DFT results

1. orthorhombic ordered Sb$_2$Se$_{1.5}$Te$_{1.5}$ (Immm, orthorhombic), (0 1 0) slab, 9.1 Å slab: hybrid DFT (HSE06) density of states within about 0.2 eV of the Fermi level 0.383 states/eV per atom
2. tetragonal YAg$_8$ (I4/mmm, tetragonal): r²SCAN-L density of states within about 0.2 eV of the Fermi level 0.422 states/eV per atom
3. orthorhombic YGeBi (Cmcm, orthorhombic): DFT (r2SCAN) density of states within about 0.2 eV of the Fermi level 0.336 states/eV per atom
4. hexagonal Sc$_2$As (P-62m, hexagonal): DFT (LDA) density of states within about 0.2 eV of the Fermi level 1.266 states/eV per atom
5. Ca8Y (I4/mmm): r²SCAN+SOC density of states within about 0.2 eV of the Fermi level 1.198 states/eV per atom
6. tetragonal Hf$_3$NbCN$_2$ (I4mm, tetragonal), (1 0 0) slab, 11.2 Å slab: DFT (r2SCAN) density of states within about 0.2 eV of the Fermi level 0.435 states/eV per atom
7. Cu3BiS4 (Pmn21), (110) surface, 9.9 Å film: BEEF-vdW density of states within about 0.2 eV of the Fermi level 0.723 states/eV per atom
8. tetragonal Sc$_2$S (P4/nmm, tetragonal), (1 0 0) slab, 10.8 Å slab: DFT (r2SCAN) density of states within about 0.2 eV of the Fermi level 0.756 states/eV per atom
9. Fe2Al (I41/amd), (110) surface, 5.0 Å film: DFT (PBEsol) density of states within about 0.2 eV of the Fermi level 0.898 states/eV per atom, spin polarisation near the Fermi level -40.78 %, largest spin moment on one atom 2.534 μB
10. SnHgS2 (P-1), (100) surface, 11.2 Å film: DFT (LDA) density of states within about 0.2 eV of the Fermi level 0.356 states/eV per atom
11. monoclinic Hf$_2$V$_2$C$_3$ (C2/m, monoclinic), (0 0 1) slab, 10.0 Å slab: hybrid DFT (HSE06) density of states within about 0.2 eV of the Fermi level 0.216 states/eV per atom, spin polarisation near the Fermi level 45.74 %, largest spin moment on one atom 1.177 μB
12. hexagonal Nb$_3$Se$_4$ (P6$_3$/m, hexagonal), (0001) slab, 8.6 Å slab: MS0 density of states within about 0.2 eV of the Fermi level 0.768 states/eV per atom